DFT results

We ran DFT (r2SCAN) on the (010) face of PtPu2 (Pnma) (8.2-Å-thick slab) and found that its density of electronic states g(E) within roughly 0.2 eV on either side of the Fermi level is 1.906 states/eV per atom, its spin polarization near the Fermi level is 67.69 % and its maximum local spin moment is 5.577 Bohr magnetons.